Calculated properties

| compound | case | method | result |
|---|---|---|---|
| [Pd(NO3)(OH)(H2O)2] species in an aqueous medium | square planar, singlet, ligand bound by 1 O; ligand, in any protonation state: nitrate | ωB97M-V/SMD//B3LYP-D4 with no outer waters | intrinsic atomic orbital charge on Pd 1.00 e; intrinsic atomic orbital charge on the NO3 ligand -0.72 e; mean intrinsic atomic orbital charge per water ligand 0.15 e; intrinsic atomic orbital charge on the hydroxide ligand -0.58 e; intrinsic atomic orbital charge on the most positive H 0.448 e |
| [Pd(C3H2O4)(H2O)2] species in an aqueous medium | square planar, singlet, ligand bound by 2 carboxyl O; ligand, in any protonation state: malonate | ωB97M-V/SMD//B3LYP-D4 with no outer waters | intrinsic atomic orbital charge on Pd 1.01 e; intrinsic atomic orbital charge on the malonate ligand -1.37 e; mean intrinsic atomic orbital charge per water ligand 0.18 e; intrinsic atomic orbital charge on the most positive H 0.448 e |
| aqueous [PdCl(H2O)3]⁺ ion | sq. planar, 2S + 1 = 1 | ωB97M-V/SMD//B3LYP-D4 with no outer waters | intrinsic atomic orbital charge on Pd 0.96 e; intrinsic atomic orbital charge on the Cl ligand -0.56 e; mean intrinsic atomic orbital charge per water ligand 0.20 e; intrinsic atomic orbital charge on the most positive H 0.454 e |
| [Pd(H2O)4]2+ (solvent: water) | sq. planar, 2S + 1 = 1 | ωB97M-V/SMD//B3LYP-D4 with no outer waters | intrinsic atomic orbital charge on Pd 1.11 e; mean intrinsic atomic orbital charge per water ligand 0.22 e; intrinsic atomic orbital charge on the most positive H 0.457 e |
| aqueous [Pd(OH)3(H2O)3]⁺ ion | S = 0 state in an octahedral environment | ωB97M-V/SMD//B3LYP-D4 with no outer waters | intrinsic atomic orbital charge on Pd 1.65 e; mean intrinsic atomic orbital charge per hydroxide ligand -0.40 e; mean intrinsic atomic orbital charge per water ligand 0.18 e; intrinsic atomic orbital charge on the most positive H 0.448 e |
| aqueous [Pd(NH2OH)(OH)(H2O)2]⁺ | square planar, singlet, ligand bound by 1 amine N, protonated at O on N; ligand, in any protonation state: hydroxylamine | ωB97M-V/SMD//B3LYP-D4 with no outer waters | intrinsic atomic orbital charge on Pd 0.95 e; intrinsic atomic orbital charge on the NH2OH ligand 0.22 e; intrinsic atomic orbital charge on the hydroxide ligand -0.51 e; mean intrinsic atomic orbital charge per water ligand 0.17 e; intrinsic atomic orbital charge on the most positive H 0.447 e |
| [PdCl2(OH)(H2O)]⁻ anion in water | sq. planar, 2S + 1 = 1 | ωB97M-V/SMD//B3LYP-D4 with no outer waters | intrinsic atomic orbital charge on Pd 0.81 e; mean intrinsic atomic orbital charge per Cl ligand -0.67 e; intrinsic atomic orbital charge on the water ligand 0.14 e; intrinsic atomic orbital charge on the hydroxide ligand -0.61 e; intrinsic atomic orbital charge on the most positive H 0.437 e |